First-principles data

Crystal	Symmetry	Case	Functional	Result
monoclinic Mn₂Fe₃Co₂	Cm, #8	[010]–[001] shear strain: +1.8%	hybrid DFT (HSE06)	net spin moment 2.72 μB/atom
CuAl	P-6m2	-	DFT (r2SCAN)	D(E) averaged from about 0.2 eV below to about 0.2 eV above E_F 0.263 states/eV per atom; average band velocity magnitude at E_F 11.87 10⁵ m/s; total-energy difference E − E_Cmcm 156.9 meV per atom